Relaxed structures from a DFT study of Sb on Al's site at the Al core of the 90° Shockley partial in AlSb (F-43m)

They can include metastable forms and reference structures, such as a clean host or a free molecule. Learned potentials proposed many of the starting structures, and made any amorphous part.

The defect in the dipole's cell (Al287Sb289, charge +2), relaxed in r2SCAN:
576
Lattice="21.3824 -21.4636 0.0156 23.9224 21.4636 -0.0279 0 0 17.4789" pbc="T T T"
Sb 22.242 -18.335 0.014
Al 24.737 -17.427 0.017
Sb 24.629 -14.753 0.011
Sb 17.07 -14.743 0.012
Al 19.598 -13.849 0.014
Sb 11.958 -11.176 0.022
Sb 19.563 -11.168 0.01
Sb 27.089 -11.15 0.002
Al 22.09 -10.279 0.008
Sb 22.128 -7.6 0.008
Sb 29.622 -7.615 0.001
Al 32.133 -6.752 0.023
Al 9.373 -6.681 0.012
Al 17.097 -6.704 0.001
Al 24.652 -6.701 0.005
Sb 32.194 -4.076 0.023
Sb 9.271 -3.991 0.012
Sb 24.784 -4.021 0.003
Al 4.166 -3.121 0.015
Al 19.804 -3.131 0.001
Al 27.312 -3.113 -0.004
Sb 20.174 -0.468 -0.006
Al 1.221 0.457 0.026
Sb 23.036 3.128 -0.002
Sb 38.587 3.089 0.014
Al 25.576 4.043 -0.001
Al 41.11 4.041 -0.008
Al 18.162 4.093 0.003
Sb 18.207 6.744 0.006
Sb 25.694 6.717 0.002
Sb 33.329 6.652 0.037
Al 20.715 7.621 0.001
Al 28.231 7.604 0.008
Al 35.872 7.576 0.003
Sb 13.216 10.262 -0.014
Sb 20.729 10.285 0.006
Sb 28.269 10.285 0.003
Al 15.723 11.126 0.028
Al 23.234 11.189 -0.003
Al 30.802 11.175 0.016
Sb 23.188 13.863 -0.006
Sb 30.771 13.864 -0.002
Al 18.186 14.675 -0.008
Al 25.698 14.759 -0.009
Sb 25.578 17.435 -0.019
Al 20.546 18.315 -0.017
Sb 3.776 -0.455 0.097
Al 8.604 0.471 0.086
Al 33.306 3.948 0.091
Sb 15.693 13.782 0.075
Al 34.715 -3.278 0.216
Al 15.338 0.721 0.273
Sb 35.248 -0.668 0.737
Sb 12.771 0.689 1.455
Sb 37.893 -0.664 1.934
Sb 13.327 -3.907 2.024
Al 13.257 -6.628 2.118
Sb 31.345 -0.501 2.13
Al 26.48 0.468 2.107
Sb 11.948 3.352 2.063
Al 9.462 7.642 2.121
Sb 18.485 -18.32 2.195
Al 20.996 -17.416 2.2
Sb 20.87 -14.744 2.195
Sb 28.356 -14.71 2.175
Al 15.755 -13.889 2.198
Al 23.381 -13.851 2.194
Sb 15.751 -11.185 2.19
Sb 23.343 -11.177 2.19
Sb 30.829 -11.174 2.168
Al 33.348 -10.354 2.184
Al 18.292 -10.284 2.197
Al 25.85 -10.274 2.191
Al 10.694 -10.243 2.211
Sb 33.338 -7.709 2.189
Sb 18.336 -7.592 2.202
Sb 25.882 -7.603 2.188
Sb 10.702 -7.525 2.199
Al 20.88 -6.706 2.194
Al 28.394 -6.722 2.182
Sb 5.485 -3.998 2.207
Sb 21.017 -4.024 2.2
Sb 28.494 -4.045 2.18
Al 38.259 -3.306 2.192
Al 31.005 -3.177 2.202
Al 8.005 -3.05 2.236
Al 15.977 -3.106 2.16
Al 23.563 -3.113 2.184
Sb 23.917 -0.446 2.166
Al 19.072 0.459 2.211
Al 42.789 0.478 2.154
Sb 4.598 3.121 2.186
Sb 19.308 3.127 2.193
Sb 26.842 3.131 2.172
Al 37.183 3.896 2.196
Al 21.826 4.037 2.188
Al 29.422 4.002 2.181
Al 7.045 4.1 2.154
Al 14.458 4.206 2.177
Sb 37.134 6.615 2.18
Sb 21.933 6.708 2.188
Sb 29.508 6.69 2.185
Sb 14.462 6.833 2.187
Al 16.987 7.626 2.196
Al 24.449 7.619 2.187
Al 32.064 7.562 2.231
Sb 16.98 10.276 2.21
Sb 24.486 10.296 2.186
Sb 32.091 10.271 2.201
Al 19.479 11.167 2.192
Al 27.008 11.194 2.186
Sb 19.432 13.832 2.191
Sb 26.978 13.876 2.18
Al 21.923 14.744 2.18
Al 29.502 14.781 2.185
Sb 21.799 17.416 2.168
Al 24.286 18.331 2.165
Sb 23.928 21.002 2.173
Al 35.832 -6.857 2.302
Sb 16.562 -0.475 2.277
Al 5.08 0.466 2.257
Sb 34.537 3.038 2.326
Sb 35.794 -4.207 2.429
Sb 7.688 -0.376 2.42
Al 33.791 0.458 2.661
Sb 12.857 -0.458 4.128
Al 38.903 0.458 4.237
Sb 14.509 -7.523 4.34
Al 12.12 -3.088 4.261
Sb 27.593 -0.455 4.331
Sb 41.489 -0.46 4.277
Al 30.099 0.463 4.258
Sb 15.579 3.146 4.338
Al 41.105 4.032 4.345
Sb 10.726 6.784 4.286
Al 20.546 18.336 4.346
Sb 22.25 -18.332 4.384
Al 24.746 -17.425 4.389
Sb 17.067 -14.754 4.377
Sb 24.624 -14.757 4.38
Al 19.597 -13.858 4.379
Al 27.118 -13.855 4.378
Sb 11.96 -11.186 4.389
Sb 19.566 -11.179 4.376
Sb 27.074 -11.192 4.373
Al 22.092 -10.287 4.375
Al 29.578 -10.324 4.359
Al 14.487 -10.239 4.365
Sb 29.575 -7.672 4.367
Sb 22.132 -7.609 4.373
Al 32.094 -6.892 4.374
Al 17.074 -6.669 4.383
Al 24.652 -6.703 4.371
Al 9.444 -6.565 4.391
Sb 32.09 -4.257 4.364
Sb 39.483 -4.102 4.405
Sb 17.177 -3.975 4.398
Sb 24.78 -4.028 4.366
Sb 9.452 -3.825 4.394
Al 4.14 -3.131 4.383
Al 19.773 -3.111 4.381
Al 27.302 -3.127 4.362
Sb 3.771 -0.461 4.382
Al 1.244 0.465 4.358
Al 15.367 0.477 4.444
Al 22.72 0.462 4.384
Sb 23.051 3.128 4.37
Sb 30.668 3.095 4.393
Sb 38.562 3.116 4.362
Sb 8.211 3.252 4.368
Al 18.093 4.033 4.376
Al 25.591 4.038 4.359
Al 10.684 4.134 4.365
Sb 33.324 6.641 4.443
Sb 18.181 6.699 4.381
Sb 25.708 6.719 4.365
Al 20.692 7.595 4.373
Al 28.245 7.616 4.366
Al 35.873 7.563 4.374
Al 13.221 7.656 4.379
Sb 13.209 10.299 4.375
Sb 20.718 10.263 4.372
Sb 28.292 10.306 4.366
Al 15.731 11.114 4.405
Al 23.222 11.176 4.371
Al 30.828 11.218 4.376
Sb 15.713 13.76 4.447
Sb 23.179 13.85 4.365
Sb 30.832 13.925 4.364
Al 18.187 14.694 4.386
Al 25.687 14.749 4.362
Sb 25.56 17.423 4.351
Sb 20.155 -0.447 4.45
Al 33.293 3.935 4.511
Al 34.51 -3.304 4.607
Al 8.794 0.666 4.692
Sb 34.008 -0.683 5.145
Al 11.13 0.693 5.819
Sb 31.351 -0.671 6.311
Sb 15.771 -11.151 6.546
Sb 30.833 -11.181 6.54
Al 13.255 -6.61 6.543
Sb 13.315 -3.888 6.542
Al 30.957 -3.302 6.537
Sb 37.901 -0.51 6.473
Al 26.461 0.484 6.538
Al 42.773 0.464 6.467
Sb 11.929 3.175 6.47
Al 14.418 4.065 6.536
Sb 14.444 6.723 6.54
Al 9.477 7.626 6.501
Sb 26.966 13.857 6.545
Al 21.924 14.749 6.548
Al 29.488 14.755 6.545
Sb 21.803 17.427 6.534
Al 24.292 18.34 6.536
Sb 23.952 21.017 6.513
Sb 18.461 -18.331 6.561
Al 20.98 -17.43 6.568
Sb 20.859 -14.755 6.568
Sb 28.361 -14.713 6.574
Al 23.373 -13.863 6.568
Al 15.798 -13.841 6.562
Sb 23.332 -11.188 6.564
Al 18.309 -10.271 6.558
Al 25.839 -10.289 6.557
Al 33.34 -10.324 6.578
Al 10.696 -10.244 6.573
Sb 33.333 -7.676 6.585
Sb 18.35 -7.589 6.553
Sb 25.862 -7.621 6.558
Sb 10.706 -7.527 6.571
Al 28.375 -6.759 6.555
Al 35.84 -6.847 6.641
Al 20.892 -6.705 6.556
Sb 28.444 -4.095 6.555
Sb 5.459 -4.032 6.557
Sb 21.028 -4.029 6.552
Al 38.221 -3.191 6.567
Al 7.967 -3.068 6.571
Al 23.572 -3.117 6.553
Al 15.935 -3.044 6.601
Sb 23.936 -0.453 6.561
Al 4.881 0.455 6.607
Al 18.859 0.461 6.627
Sb 4.589 3.129 6.564
Sb 19.287 3.116 6.562
Sb 26.824 3.145 6.554
Al 21.813 4.023 6.551
Al 29.386 4.034 6.552
Al 37.279 4.019 6.582
Al 7.05 4.095 6.588
Sb 21.929 6.699 6.556
Sb 29.496 6.715 6.56
Sb 37.193 6.703 6.558
Al 16.954 7.592 6.568
Al 24.448 7.605 6.55
Al 32.046 7.595 6.599
Sb 16.97 10.249 6.587
Sb 24.482 10.282 6.552
Sb 32.085 10.293 6.569
Al 19.474 11.141 6.558
Al 27.004 11.177 6.551
Sb 19.442 13.804 6.556
Sb 35.807 -4.197 6.719
Sb 7.372 -0.446 6.659
Sb 34.742 3.088 6.701
Sb 16.246 -0.373 6.793
Al 35.472 0.502 7.025
Sb 11.142 -0.442 8.303
Al 11.786 -3.043 8.628
Al 39.152 0.449 8.605
Al 30.359 0.459 8.613
Al 27.118 -13.814 8.747
Sb 27.09 -11.153 8.743
Al 14.496 -10.264 8.735
Al 22.089 -10.278 8.748
Al 29.602 -10.283 8.727
Sb 14.539 -7.566 8.706
Sb 22.127 -7.598 8.748
Sb 29.623 -7.617 8.74
Al 17.095 -6.695 8.74
Al 24.651 -6.699 8.745
Sb 39.476 -4.128 8.725
Sb 17.228 -4.015 8.737
Sb 24.783 -4.019 8.743
Al 19.797 -3.127 8.74
Al 27.311 -3.113 8.735
Sb 20.178 -0.466 8.74
Sb 27.765 -0.453 8.66
Sb 41.656 -0.467 8.688
Al 22.705 0.465 8.724
Sb 8.303 3.126 8.728
Sb 23.038 3.128 8.74
Sb 30.7 3.115 8.711
Sb 15.652 3.268 8.74
Al 25.576 4.043 8.739
Al 41.11 4.041 8.732
Al 10.739 4.119 8.655
Al 18.144 4.095 8.747
Sb 18.212 6.745 8.75
Sb 25.694 6.717 8.742
Sb 10.717 6.766 8.68
Al 13.221 7.615 8.722
Al 20.715 7.624 8.742
Al 28.23 7.602 8.747
Al 35.872 7.578 8.743
Sb 13.217 10.261 8.728
Sb 20.731 10.288 8.747
Sb 28.267 10.283 8.743
Al 23.235 11.191 8.737
Sb 23.189 13.865 8.733
Sb 30.769 13.86 8.738
Al 18.186 14.676 8.732
Al 25.699 14.761 8.731
Sb 25.579 17.437 8.721
Al 20.547 18.316 8.723
Sb 22.242 -18.336 8.755
Al 24.736 -17.429 8.761
Sb 24.633 -14.754 8.751
Sb 17.07 -14.743 8.752
Al 19.598 -13.848 8.754
Sb 11.959 -11.174 8.763
Sb 19.563 -11.167 8.75
Al 32.133 -6.752 8.763
Al 9.367 -6.677 8.758
Sb 32.194 -4.076 8.762
Sb 9.272 -3.996 8.76
Al 4.168 -3.12 8.756
Sb 3.78 -0.454 8.837
Al 8.651 0.441 8.803
Al 1.226 0.457 8.767
Sb 38.587 3.09 8.754
Al 33.306 3.949 8.831
Sb 33.329 6.653 8.776
Al 15.722 11.127 8.771
Al 30.799 11.173 8.756
Sb 15.694 13.783 8.815
Al 34.715 -3.278 8.956
Al 15.104 0.685 9.064
Sb 35.248 -0.668 9.477
Al 12.734 0.671 10.128
Sb 37.892 -0.664 10.674
Sb 13.323 -3.896 10.754
Al 26.479 0.468 10.847
Sb 11.947 3.174 10.802
Sb 18.485 -18.32 10.935
Al 20.997 -17.416 10.94
Sb 20.871 -14.744 10.935
Sb 28.365 -14.723 10.913
Al 15.754 -13.887 10.937
Al 23.383 -13.852 10.933
Sb 15.75 -11.182 10.928
Sb 23.343 -11.177 10.929
Sb 30.829 -11.175 10.908
Al 33.347 -10.353 10.923
Al 18.29 -10.28 10.936
Al 25.851 -10.274 10.93
Sb 33.338 -7.708 10.928
Sb 18.333 -7.589 10.94
Sb 25.881 -7.603 10.927
Sb 10.707 -7.522 10.938
Al 20.878 -6.703 10.934
Al 28.394 -6.722 10.921
Al 13.259 -6.605 10.856
Sb 5.489 -3.998 10.947
Sb 21.013 -4.022 10.939
Sb 28.494 -4.045 10.919
Al 38.259 -3.306 10.931
Al 31.004 -3.176 10.941
Al 15.968 -3.069 10.898
Al 23.559 -3.111 10.924
Sb 31.343 -0.501 10.869
Sb 23.917 -0.445 10.907
Al 42.793 0.478 10.895
Sb 4.604 3.118 10.925
Sb 19.309 3.123 10.928
Sb 26.842 3.131 10.912
Al 37.183 3.896 10.936
Al 21.82 4.035 10.928
Al 29.421 4.002 10.921
Al 7.059 4.082 10.883
Al 14.387 4.166 10.885
Sb 37.134 6.616 10.92
Sb 21.934 6.707 10.927
Sb 29.508 6.69 10.925
Sb 14.459 6.802 10.925
Al 9.47 7.641 10.861
Al 16.972 7.618 10.932
Al 24.448 7.619 10.927
Sb 16.979 10.27 10.95
Sb 24.486 10.296 10.925
Sb 32.092 10.272 10.94
Al 19.476 11.166 10.931
Al 27.007 11.195 10.925
Sb 19.432 13.832 10.931
Sb 26.979 13.876 10.919
Al 21.923 14.744 10.92
Al 29.502 14.783 10.924
Sb 21.8 17.416 10.908
Al 24.288 18.331 10.905
Sb 23.933 21.003 10.915
Al 10.695 -10.237 10.951
Al 35.832 -6.856 11.042
Al 8.011 -3.048 10.98
Sb 16.561 -0.45 10.987
Al 5.096 0.464 10.994
Al 19.055 0.453 10.954
Al 32.064 7.564 10.971
Sb 7.702 -0.374 11.148
Sb 34.537 3.038 11.065
Sb 35.795 -4.206 11.169
Al 33.791 0.458 11.4
Sb 12.779 -0.414 12.655
Al 12.15 -3.011 12.991
Sb 41.489 -0.46 13.016
Al 30.099 0.463 12.998
Al 38.903 0.458 12.976
Sb 15.566 3.122 13.042
Al 10.732 4.131 12.996
Sb 10.724 6.781 13.033
Sb 22.252 -18.332 13.123
Al 24.748 -17.427 13.124
Sb 17.067 -14.753 13.116
Sb 24.627 -14.759 13.119
Al 19.596 -13.857 13.117
Al 27.122 -13.859 13.109
Sb 11.961 -11.186 13.127
Sb 19.566 -11.178 13.114
Sb 27.076 -11.195 13.111
Al 22.091 -10.286 13.113
Al 29.578 -10.324 13.097
Al 14.487 -10.235 13.104
Sb 29.575 -7.672 13.107
Sb 22.131 -7.608 13.111
Sb 14.508 -7.522 13.075
Al 32.094 -6.891 13.113
Al 17.072 -6.664 13.122
Al 24.651 -6.703 13.109
Al 9.449 -6.554 13.126
Sb 32.09 -4.257 13.103
Sb 39.484 -4.101 13.145
Sb 17.172 -3.972 13.128
Sb 24.779 -4.027 13.104
Sb 9.477 -3.817 13.127
Al 4.142 -3.132 13.119
Al 19.766 -3.109 13.121
Al 27.302 -3.127 13.101
Sb 3.784 -0.46 13.122
Sb 27.593 -0.455 13.071
Al 15.269 0.445 13.119
Al 1.253 0.465 13.099
Al 22.723 0.461 13.128
Sb 23.05 3.128 13.109
Sb 30.668 3.095 13.133
Sb 38.562 3.116 13.102
Sb 8.245 3.258 13.102
Al 18.071 4.022 13.099
Al 25.59 4.039 13.1
Al 41.105 4.032 13.084
Sb 18.178 6.69 13.113
Sb 25.709 6.719 13.105
Al 20.686 7.591 13.108
Al 28.245 7.617 13.106
Al 35.873 7.563 13.113
Al 13.216 7.656 13.099
Sb 13.21 10.299 13.113
Sb 20.716 10.26 13.11
Sb 28.293 10.307 13.105
Al 15.731 11.114 13.141
Al 23.22 11.174 13.11
Al 30.829 11.22 13.115
Sb 23.179 13.849 13.105
Sb 30.837 13.928 13.102
Al 18.187 14.694 13.125
Al 25.687 14.749 13.101
Sb 25.561 17.423 13.091
Al 20.547 18.337 13.086
Sb 20.162 -0.448 13.185
Sb 33.324 6.641 13.182
Sb 15.713 13.76 13.186
Al 34.51 -3.304 13.346
Al 33.293 3.935 13.251
Al 8.798 0.666 13.43
Sb 34.008 -0.682 13.884
Al 11.191 0.689 14.457
Sb 31.352 -0.671 15.05
Sb 37.9 -0.51 15.212
Al 42.773 0.464 15.205
Sb 11.925 3.172 15.164
Al 14.408 4.067 15.215
Al 9.476 7.631 15.228
Sb 18.461 -18.331 15.3
Al 20.98 -17.43 15.306
Sb 20.859 -14.755 15.306
Sb 28.36 -14.711 15.312
Al 23.373 -13.863 15.304
Al 15.798 -13.841 15.301
Sb 15.77 -11.151 15.285
Sb 23.331 -11.188 15.302
Sb 30.832 -11.178 15.282
Al 18.309 -10.272 15.297
Al 25.839 -10.289 15.293
Al 33.34 -10.323 15.312
Al 10.695 -10.246 15.311
Sb 33.333 -7.676 15.324
Sb 18.35 -7.589 15.29
Sb 25.862 -7.622 15.296
Sb 10.706 -7.531 15.305
Al 28.374 -6.759 15.294
Al 20.892 -6.706 15.296
Al 13.254 -6.617 15.28
Sb 28.444 -4.095 15.294
Sb 5.459 -4.033 15.296
Sb 21.029 -4.03 15.289
Sb 13.311 -3.9 15.263
Al 30.957 -3.302 15.277
Al 38.221 -3.191 15.306
Al 7.969 -3.08 15.286
Al 15.925 -3.071 15.339
Al 23.573 -3.118 15.293
Sb 23.939 -0.454 15.302
Al 26.464 0.484 15.279
Sb 4.594 3.128 15.301
Sb 19.279 3.116 15.289
Sb 26.824 3.145 15.294
Al 21.81 4.023 15.289
Al 29.387 4.034 15.292
Al 37.279 4.018 15.322
Al 7.053 4.097 15.3
Sb 14.443 6.724 15.267
Sb 21.926 6.698 15.292
Sb 29.496 6.715 15.299
Sb 37.193 6.703 15.296
Al 16.954 7.59 15.296
Al 24.447 7.605 15.289
Al 32.046 7.594 15.338
Sb 16.97 10.248 15.324
Sb 24.482 10.282 15.291
Sb 32.085 10.293 15.307
Al 19.474 11.14 15.296
Al 27.004 11.177 15.29
Sb 19.441 13.803 15.295
Sb 26.967 13.857 15.284
Al 21.923 14.748 15.287
Al 29.489 14.754 15.281
Sb 21.803 17.426 15.274
Al 24.292 18.34 15.274
Sb 23.952 21.016 15.25
Al 35.84 -6.847 15.38
Sb 7.386 -0.451 15.401
Al 4.887 0.454 15.352
Al 18.865 0.461 15.353
Sb 34.742 3.088 15.441
Sb 35.807 -4.196 15.458
Sb 16.236 -0.391 15.459
Al 35.472 0.502 15.764
Sb 11.083 -0.477 16.982
Al 39.151 0.448 17.344
Al 10.71 4.128 17.307
Sb 14.54 -7.571 17.444
Al 11.81 -3.097 17.37
Sb 27.768 -0.453 17.4
Sb 41.655 -0.468 17.426
Al 30.361 0.458 17.353
Sb 10.716 6.772 17.42
Al 13.224 7.617 17.448
Al 27.113 -13.811 17.481
Al 14.497 -10.269 17.476
Al 29.6 -10.281 17.466
Sb 39.476 -4.128 17.464
Sb 17.234 -4.022 17.472
Al 22.706 0.465 17.463
Sb 8.284 3.143 17.471
Sb 30.701 3.115 17.45
Sb 15.631 3.317 17.462
